formula & symmetry & functional & result \\
\hline
tetragonal Cl$_{2}$CuF$_{2}$Rb$_{2}$ & I4/mmm & r2SCAN+U & mean Bader charge on rubidium atoms 0.87 e; mean Bader charge on copper atoms 1.24 e; mean Bader charge on chlorine atoms -0.68 e; mean Bader charge on fluorine atoms -0.81 e \\
triclinic ZnGaCl$_{4}$ (zinc gallium chloride) & P$\bar{1}$ & r2SCAN+rVV10 shifted to the HSE06 gap & n (λ = 589 nm, E at 12° to b) 1.84; 589 nm refractive index along an indicatrix axis inclined at 18° to a 1.85; refractive index at 589 nm normal to the ab plane 1.92 \\
tetragonal Ti-Pd-Al compound TiPd$_{5}$Al$_{4}$ & P4/mmm & r²SCAN & elastic constant C$_{11}$ 208 GPa; elastic constant C$_{12}$ 147 GPa; elastic constant C$_{13}$ 148 GPa; elastic constant C$_{33}$ 215 GPa; elastic constant C$_{44}$ 90.9 GPa; elastic constant C$_{66}$ 81.3 GPa \\
cubic La$_{4}$Pd$_{12}$Ge (lanthanum palladium germanide) & Im$\bar{3}$m & r²SCAN & bare Drude plasma energy 3.34 eV; lowest bulk plasmon energy 10.43 eV; solar absorptance α$_{s}$ (opaque) 51 %; light transmittance τ$_{v}$ of a 10 nm layer 26 %; mean imaginary dielectric constant ε₂ due to interband transitions at wavelengths of 800 to 2500 nm 23 \\
monoclinic Bi$_{2}$ClRhS$_{4}$ & C2/m & r2SCAN+rVV10 & principal EFG component V$_{zz}$ at the Bi site -38.7 ×10²¹ V/m²; electric field gradient asymmetry η at the bismuth nucleus 0.97; Bi NQCC (absolute value) 395 MHz; highest-frequency Bi NQR line 60.5 MHz; principal EFG component V$_{zz}$ at the Rh site -5.24 ×10²¹ V/m²; electric field gradient asymmetry η at the rhodium nucleus 0.23 \\
orthorhombic SrY$_{4}$S$_{6}$ (strontium yttrium sulfide) & Cmcm & r²SCAN & Drude plasma energy ħΩ_p 2.75 eV; rms electron group velocity at E$_{F}$ 4.85 ×10⁵ m/s; λ × ρ$_{0}$ 33.5 ×10⁻¹⁶ Ω m²; smallest intraband plasma frequency 0.63 eV; Drude plasma energy (maximum over directions) 3.42 eV; resistivity–mean free path product along the best axis 22.8 ×10⁻¹⁶ Ω m² \\
orthorhombic BrGaTe & Cmc2$_{1}$ & r2SCAN+rVV10 shifted to the HSE06 gap & n (E ∥ a, λ = 589 nm) 2.83; real part of the refractive index for E ∥ b at 589 nm 2.52; refractive index along the c axis at 589 nm 2.72 \\
ScTiGa & P4/nmm & r²SCAN & Drude plasma energy ħΩ_p 3.11 eV; rms electron group velocity at E$_{F}$ 3.46 ×10⁵ m/s; λ × ρ$_{0}$ 18.5 ×10⁻¹⁶ Ω m²; smallest intraband plasma frequency 1.69 eV; Drude plasma energy (maximum over directions) 3.61 eV; resistivity–mean free path product along the best axis 14.1 ×10⁻¹⁶ Ω m² \\
monoclinic PbFe$_{2}$I$_{8}$ (lead iron iodide) & C2/m & HSE06 & calculated E$_{gap}$ 2.02 eV \\
rhombohedral AgCaISe & R$\bar{3}$m & r2SCAN+rVV10 shifted to the HSE06 gap & calculated absorption onset energy minus bandgap 0.07 eV; direct absorption edge (α = 10 μm⁻¹) 3.78 eV; direct optical absorption coefficient α at λ = 589 nm 0.00 per μm; maximum theoretical PV efficiency for a 0.5-micrometer-thick absorber (direct absorption only) 10.8 % \\
monoclinic Y-Ag-Al compound Y$_{3}$Ag$_{4}$Al$_{2}$ & C2/m & r²SCAN & CIE 1976 lightness 80; CIE 1976 a* coordinate 2; color parameter b* 16; chroma (C*$_{ab}$) 16 \\
AgMnF4 & I41md & r2SCAN+U shifted to the HSE06 gap & refractive index n (λ → ∞) 1.77; high-frequency dielectric constant 3.12; optical constant n at 589 nm 1.91; long-wavelength Δn 0.017; birefringence at a wavelength of 589 nm 0.041; Abbe number 4.0 \\